Simulation summary

## SiHCl3/hydroxylated wz-ZnO(0001) with a bridging OH coverage of 5.6 nm⁻², coverage 0.92 per nm², reacted: split into SiHCl2 (on O) and Cl (on Zn), 1 Si-Cl bond opened
RPBE-D3//r2SCAN+rVV10 results
remark: not checked against measurements; the slab has an unscreened polarization field; other products may be lower
reactive adsorption energy E_ads vs. gas-phase adsorbate (more negative = stronger binding): -3.11 eV

## adsorbed SiBr4 on a bare monoclinic HfO2 (-111) surface, coverage 0.76 per nm², reacted: split into SiBr3 (on Hf and O) and Br (on Hf), 1 Br-Si bond opened
RPBE-D3//r2SCAN+rVV10 results
remark: not checked against measurements; other products may be lower
reactive adsorption energy E_ads vs. gas-phase adsorbate (more negative = stronger binding): -2.48 eV

## SiMe3(NHSiMe3) adsorbed on fluorinated rutile TiO2(110), with 5.2 terminal F and 5.2 bridging F per nm², coverage 0.87 per nm², reacted: Si2C6H19NF (with F from the surface, unbound), 1 Si-C bond opened and 1 C-N bond formed
r2SCAN+rVV10 results
remark: not checked against measurements; electrons probably enter the slab's conduction band, so it's sensitive to the cell and method; depends on the slab's thickness; the surface is metastable, as it has a lower form; other products may be lower
reactive adsorption energy E_ads vs. gas-phase adsorbate (more negative = stronger binding): -2.27 eV

## NF3 adsorbed on GaN(0001), with OH on three in four of the top Ga atoms and H2O on the rest, coverage 0.95 per nm², reacted: split into NOF (with O from the surface, unbound) and 2 × F (on Ga), 2 F-N bonds opened
rev-vdW-DF2//r2SCAN+rVV10 results
remark: not checked against measurements; the slab has an unscreened polarization field; the surface is metastable, as it has a lower form; other products may be lower
reactive adsorption energy E_ads vs. gas-phase adsorbate (more negative = stronger binding): -3.92 eV

## NH2 on a clean Ge(111) slab with a (2×2) adatom–rest-atom structure, coverage 0.60 per nm², reacted: its N on 2 Ge, inserted into a surface bond, and in the surface 1 Ge-Ge bond opened
r2SCAN+rVV10 results
remark: this method missed its lab check; other products may be lower
reactive adsorption energy E_ads vs. gas-phase adsorbate (more negative = stronger binding): -2.95 eV

## NH2 on mono-Br-terminated Si(100)-(2×1), both dimer atoms carrying one Br each, coverage 0.85 per nm², reacted: its N on 2 Si, inserted into a surface bond, and in the surface 1 Si-Si bond opened
RPBE-D3//r2SCAN+rVV10 results
remark: not checked against measurements; electrons probably enter the slab's conduction band, so it's sensitive to the cell and method; other products may be lower
reactive adsorption energy E_ads vs. gas-phase adsorbate (more negative = stronger binding): -1.79 eV

## SiH3(NMe2) adsorbed on AlN(0001), with OH on three in four of the top Al atoms and H2O on the rest, coverage 1.00 per nm², reacted: SiC2H10N (with H from the surface, unbound)
ωB97M-V//r2SCAN+rVV10 results
remark: not checked against measurements; the slab has an unscreened polarization field; the surface is metastable, as it has a lower form; other products may be lower
reactive adsorption energy E_ads vs. gas-phase adsorbate (more negative = stronger binding): -0.66 eV

## SiMe3(NHSiMe3) adsorbed on bare rutile SnO2(110), coverage 0.78 per nm², reacted: split into SiC3H10N (on O) and SiC3H9 (on O), 1 Si-C and 1 Si-N bonds opened and 1 C-N bond formed
RPBE-D3//r2SCAN+rVV10 results
remark: not checked against measurements; electrons probably enter the slab's conduction band, so it's sensitive to the cell and method; depends on the slab's thickness; other products may be lower
reactive adsorption energy E_ads vs. gas-phase adsorbate (more negative = stronger binding): -2.94 eV

## HBr adsorbed on α-cristobalite SiO2(101) with 4.9 OCH3 per nm², coverage 0.61 per nm², reacted: split into CH3Br (with CH3 from the surface, unbound) and H (on O), 1 Br-H bond opened
rev-vdW-DF2//r2SCAN+rVV10 results
remark: not checked against measurements; other products may be lower
reactive adsorption energy E_ads vs. gas-phase adsorbate (more negative = stronger binding): -0.72 eV

## O3 on a GaAs(110) slab terminated by one OH per top Ga atom and one H per top As atom, coverage 0.74 per nm², reacted: O3H (with H from the surface, on As)
RPBE-D3//r2SCAN+rVV10 results
remark: not checked against measurements; the surface is metastable, as it has a lower form; other products may be lower
reactive adsorption energy E_ads vs. gas-phase adsorbate (more negative = stronger binding): -1.90 eV

## O3 adsorbed on β-Si3N4(0001) with 6.0 Si-H and 6.0 NH per nm², coverage 0.67 per nm², reacted: split into OH (with H from the surface, on Si), O (on Si) and O (on N), 2 O-O bonds opened
r2SCAN+rVV10 results
remark: not checked against measurements; other products may be lower
reactive adsorption energy E_ads vs. gas-phase adsorbate (more negative = stronger binding): -4.46 eV